At the DFT-PBE level, Co5Fe4S8 (F-43m) shows a net magnetic moment μ of 0.00 μ_B/atom. According to r2SCAN+rVV10, Cr3TeIBr6 (P3m1) has a net magnetic moment μ of 0.82 μ_B/atom. According to r2SCAN+U, Na23Tb3Mn10O36 (P1) (remark: 4f moments left out; the magnetic order is undecided) has a net magnetic moment μ of 0.00 μ_B/atom. At the DFT-r2SCAN level, NiCu4Al8 (R-3m) shows a net magnetic moment μ of 0.00 μ_B/atom. At the r2SCAN+rVV10 level, Zr3N3SeCl (R-3m) shows a net magnetic moment μ of 0.00 μ_B/atom. According to DFT-r2SCAN, Ti2MoGe6 (C222) has a net magnetic moment μ of 0.00 μ_B/atom. According to DFT-PBE, CaV2B6 (P6/mmm) has a net magnetic moment μ of 0.00 μ_B/atom. According to DFT-r2SCAN, FeRhIr (Cmmm) has a net magnetic moment μ of 0.00 μ_B/atom. At the DFT-HSE06 level, LiYSiO4 (Pnma) shows a net magnetic moment μ of 0.00 μ_B/atom. According to r2SCANh, Rb2ZnSiO4 (I-4) has a net magnetic moment μ of 0.00 μ_B/atom. At the DFT-r2SCAN level, Ba4Fe3ZrO12 (P4/mmm) shows a net magnetic moment μ of 0.60 μ_B/atom. According to DFT-r2SCAN, K2BeSiS4 (C2) has a net magnetic moment μ of 0.00 μ_B/atom. According to DFT-r2SCAN, cubanite (CuFe2S3) has a net magnetic moment μ of 0.00 μ_B/atom. At the r2SCAN+U level, Cs3NiO2(O2)2 (P1) shows a net magnetic moment μ of 0.30 μ_B/atom. At the DFT-r2SCAN level, GdIr2B2 (I4/mmm) shows a net magnetic moment μ of 1.43 μ_B/atom. According to DFT-PBE, LuScAs (P4/nmm) has a net magnetic moment μ of 0.08 μ_B/atom.